DyRu2B (Pnma), temperature: 600 / Boltzmann equation in r2SCAN (remark: without scattering by electrons; metallic, and in good metals electrons carry most of the heat; the lattice part leaves out scattering by electrons, so may be too high) / mean κ_lat at T = 600 K obtained by solving the phonon Boltzmann equation with r2SCAN force constants: 4.48 W m⁻¹ K⁻¹ / lowest principal lattice thermal conductivity at 600 K from the phonon Boltzmann equation with r2SCAN force constants: 3.69 W m⁻¹ K⁻¹ / r2SCAN Boltzmann-transport lattice thermal conductivity anisotropy (highest/lowest direction) at 600 K: 1.63